[vdW-DF-cx] K2Mg(CO3)2 (potassium magnesium carbonate) (R-3m): heat of formation = -2.00 eV per atom
[DD-r²SCANH with spin-orbit coupling] Pb3BiP3O12 (Cc), at the r2SCAN geometry: calculated direct band gap = 5.42 eV